diamond cubic Si in Fd-3m, Ga on Si's site next to interstitial Fe, charge +1, spin 2, about Cs symmetry, nucleus: Si with 4 Si at 2.36 to 2.40 Å and 1 Fe at 2.89 Å, 2.89 Å from the atom with the most spin, mean of 2 alike | HSE06 | ∫(ρ↑ − ρ↓) dV over the atom's Voronoi cell: 0.004 electrons | spin-up minus spin-down s occupation in the atom's PAW sphere: 0.002 electrons | p-projected spin magnetization within the atom's PAW sphere: 0.001 electrons | atomic d spin population ρ_d (PAW sphere): 0.002 electrons